Calculations on chromic arsenate in Cmcm with DFT (PBE) (remark: not the ground state) yield a mean electron effective mass of 0.75 electron masses.
With DFT-LDA, we obtain for InGaO₃ in R3̄ ([11̄00]–[112̄0] shear strain: +2.25%) a mean electron effective mass of 0.16 electron masses.
Calculations on MgZn₅STe₅ in P3m1 with r2SCAN meta-GGA yield a mean electron effective mass of 0.22 electron masses.
With DFT (PBE), we obtain for HfSi₂O₆ in C2 (in the TiSi₂O₆ lattice) a mean electron effective mass of 0.53 electron masses.
With GLLB-SC, we obtain for WMoSe₂Te₂ in P3m1 ([112̄0]–[0001] shear strain: +2.25%) (remark: doubtful: the differences between the cells may be largely numerical noise or rounding) a mean electron effective mass of 0.47 electron masses.
With SCAN, we obtain for Cs2LiBiBr6 in Fm-3m a mean electron effective mass of 0.51 electron masses.
With optB88-vdW, we obtain for SnGeSTe in R3m (+1.12% shear strain between [1-100] and [0001]) a mean electron effective mass of 0.23 electron masses.
With GFN1-xTB (tight binding), we obtain for W₃MoS₈ in P6̄m2 ((0001)-plane biaxial strain: +2.25%, cell clamped out of plane) a mean electron effective mass of 0.80 electron masses.
Calculations on GaAlO₃ in R3̄ (uniaxial strain ∥ [0001]: +1.2%) with DFT-LDA yield a mean electron effective mass of 0.31 electron masses.
Calculations on CaHfTa₂O₈ in P2 (-2.4% [001] uniaxial strain, lateral dimensions fixed) with DFT (PBE) yield a mean electron effective mass of 1.40 electron masses.
With GLLB-SC, we obtain for NaSbTe₂ in R3̄m (uniaxial strain ∥ [0001]: +2.4%) a mean electron effective mass of 0.17 electron masses.
Calculations on BaSnZr₂O₆ in Pmm2 (biaxial ε∥ = -0.5%, (001) plane) with DFT (PBEsol) yield a mean electron effective mass of 0.78 electron masses.
With PW91, we obtain for BaPbZr₂O₆ in Pmm2 (biaxial ε∥ = +2%, (001) plane) (remark: doubtful) a mean electron effective mass of 0.69 electron masses.
Calculations on Ga₃AlP₃As in Cm (biaxial ε∥ = +3%, (001) plane) with r2SCAN meta-GGA (remark: doubtful) yield a mean electron effective mass of 0.22 electron masses.
Calculations on Pb2TiHfO6 in Pmm2 with r2SCAN meta-GGA (remark: doubtful) yield a mean electron effective mass of 1.26 electron masses.
With PBE+D3(BJ), we obtain for SnZnO2 in P4mm (remark: doubtful) a mean electron effective mass of 0.32 electron masses.